When the interface of In$_{0.5}$Al$_{0.5}$As$_{0.3125}$P$_{0.6875}$ with germanium on a (110) MgS substrate is calculated with HSE06 + SOC (remark: this method failed a lab check: barrier for electrons), the band offset CBM(Ge) − CBM(In$_{0.5}$Al$_{0.5}$As$_{0.3125}$P$_{0.6875}$) is -0.186 eV. We ran r²SCAN on ScFeP (Pnma) and found that its spin-wave stiffness constant D is 739 meV Å² and its A$_{ex}$ is 14 pJ/m. When electrons in the conduction band of zinc monosulfide (ZnS) (P3m1) is calculated with HSE06 + SOC, the thermopower S with 1e+18 carriers/cm³ at 300 K is -290 uV/K, the thermopower S with 1e+19 carriers/cm³ at 300 K is -118 uV/K and the thermopower S with 1e+20 carriers/cm³ at 300 K is -31 uV/K. When Ti2MnCo3 (Cmmm) is calculated with r²SCAN + SOC, the Ti orbital moment for magnetization along the c axis is -0.014 μB, the Mn orbital moment for magnetization along the c axis is 0.014 μB, the orbital moment μ$_L$ of Ti for spins parallel to the a axis is -0.013 μB and the orbital moment μ$_L$ of Mn for spins parallel to the a axis is 0.013 μB. We ran r²SCAN on V$_\text{In}^{0}$ in delafossite copper indium oxide (In-rich conditions) (remark: ends as Cu on In's site, 4.8 Å from a vacancy of Cu) and found that its energy of formation is 4.23 eV. When VFe$_6$Sn (P4/mmm) is calculated with r²SCAN + SOC, the magnetocrystalline anisotropy K is 0.74 MJ/m³, the magnetic anisotropy ΔE is 0.068 meV per magnetic atom, the anisotropy field B$_a$ is 1.3 T, the hardness parameter κ is 0.65 and the theoretical limit of the magnetic energy product (BH)_max is 433 kJ/m³. When Co$_5$B$_2$P (I4/mcm) is calculated with r²SCAN, the minimum unscreened plasma energy over polarizations is 2.89 eV, the lowest-energy plasmon is 23.13 eV and the plasmonic figure of merit −ε′/ε″ at 633 nm is 0.03. When hole transport in tricalcium dinitride (Ca$_3$N$_2$) (R-3c) is calculated with HSE06 + SOC, the thermopower S with 1e+18 carriers/cm³ at 900 K is 856 uV/K, the thermopower S with 1e+19 carriers/cm³ at 900 K is 658 uV/K, the thermopower S with 1e+20 carriers/cm³ at 900 K is 460 uV/K and the thermopower S with 1e+21 carriers/cm³ at 900 K is 262 uV/K. We ran r²SCAN+rVV10 on I4mm Pb2ZrTiO6(100) [perovskite (110)] on Fd-3m Si(100) and found that its work of separation (WoS) is 1.48 J m-2 and its interface dipole Δ is -2.15 eV. We ran r²SCAN on Se$_{50}$Te$_{39}$In$_{11}$ glass and found that its dielectric constant κ (static) is 23.187. When Co$_2$RuIr$_2$ (C2/m) is calculated with r²SCAN + SOC, the magnetocrystalline anisotropy K is 5.96 MJ/m³ and the magnetic anisotropy ΔE is 1.2 meV per magnetic atom. When Sr$_4$Pd$_2$Bi$_5$ (P2/m) is calculated with r²SCAN+rVV10, the T$_{vis}$ of a 10 nm film is 35 %. We ran r²SCAN on recoil-free γ-ray resonance absorption by iridium-193 in TiNiIr$_2$ (P4/mmm) and found that its ΔE$_Q$(Ir) is 2.13 mm/s, its V$_{zz}$(Ir) is 13.7 ×10²¹ V/m² and its η$_Q$(Ir) is 0.19. When MgNiPt$_2$ (I4/mmm) is calculated with r²SCAN + SOC, the magnetocrystalline anisotropy K is -5.93 MJ/m³ and the magnetic anisotropy ΔE is -2.1 meV per magnetic atom. When Y$_8$NiAu$_2$ (C2/m) is calculated with r²SCAN, the V$_{zz}$(Au) is -21.8 ×10²¹ V/m² and the η$_Q$(Au) is 0.57. We ran r²SCAN+rVV10 with HSE06 band edges on orthorhombic lanthanum yttrium oxide (100) on tetragonal bismuth oxyiodide (001) (remark: this method missed its lab check) and found that its band offset CBM(LaYO$_3$) − CBM(BiOI) is 4.83 eV. When AgCd$_2$TeO$_6$ (P1) is calculated with r²SCAN shifted to the HSE06 gap, the refractive index at 589 nm is 1.86. We ran r²SCAN on cerium monosilicide (CeSi) (Pnma) and found that its E$_{hull}$ is 11 meV atom⁻¹. When Ra2CdReO6 (Fm-3m) is calculated with r²SCAN shifted to the HSE06 gap, the refractive index at 589 nm is 0.72. We ran r²SCAN on SrPdGa (P-6m2) and found that its T$_{vis}$ of a 10 nm film is 46 %. We ran r²SCAN+rVV10 shifted to the HSE06 gap on C$_{12}$N$_2$Br$_2$F$_8$ (P2$_1$/c) and found that its Abbe number V$_d$ is 5.1. When FeNi$_2$Cu (R-3m) is calculated with r²SCAN + SOC, the Fe orbital moment for magnetization along the c axis is 0.057 μB and the orbital moment μ$_L$ of Fe for spins parallel to the a axis is 0.049 μB. When AgIrVO$_6$ (P-31c) is calculated with r²SCAN, the V$_{zz}$(Ir) is 8.43 ×10²¹ V/m², the η$_Q$(Ir) is 0.04, the Ir NQCC (absolute value) is 166 MHz and the position of the highest-frequency peak in the iridium NQR spectrum is 83.2 MHz. We ran r²SCAN on recoil-free γ-ray resonance absorption by iridium-193 in Y$_3$Ir$_2$PtSn$_3$ (P-62m) and found that its ΔE$_Q$(Ir) is 6.62 mm/s, its V$_{zz}$(Ir) is 42.9 ×10²¹ V/m² and its η$_Q$(Ir) is 0.00. When hole transport in inverse perovskite Yb$_3$PbO is calculated with HSE06 + SOC, the thermopower S with 1e+18 carriers/cm³ at 900 K is -28 uV/K, the thermopower S with 1e+19 carriers/cm³ at 900 K is -9 uV/K, the thermopower S with 1e+20 carriers/cm³ at 900 K is 104 uV/K and the thermopower S with 1e+21 carriers/cm³ at 900 K is 46 uV/K. When Mn$_3$Ni$_4$Al (I4/mmm) is calculated with r²SCAN + SOC, the magnetocrystalline anisotropy K is -0.36 MJ/m³ and the magnetic anisotropy ΔE is -0.032 meV per magnetic atom. When CsRb$_3$Na$_8$ (P3m1) is calculated with r²SCAN, the mean net atomic charge of Na from Bader analysis is -0.21 e. When C22H10F6 (P21/c) is calculated with r²SCAN+rVV10 shifted to the HSE06 gap, the Abbe number V$_d$ is 7.2. When gadolinium sulfofluoride (GdSF) (P4/nmm) is calculated with r²SCAN + SOC, the Gd orbital moment for magnetization along [0 0.69 1] is 0.015 μB and the orbital moment μ$_L$ of Gd for spins parallel to the a axis is 0.016 μB. When Sc$_2$Au$_2$Al (P4/mbm) is calculated with r²SCAN, the Au NQCC (absolute value) is 263 MHz and the position of the highest-frequency peak in the gold NQR spectrum is 138 MHz. We ran r²SCAN + SOC on V$_2$Ni$_6$Ru (C2/m) and found that its magnetocrystalline anisotropy K is 0.12 MJ/m³, its magnetic anisotropy ΔE is 0.0086 meV per magnetic atom, its anisotropy field B$_a$ is 1.5 T, its hardness parameter κ is 1.86 and its theoretical limit of the magnetic energy product (BH)_max is 9 kJ/m³. We ran r²SCAN on KNa$_2$BO$_3$ (Pmmn) (T = 300 K) and found that its κ$_L$,b is 2.5 W/mK.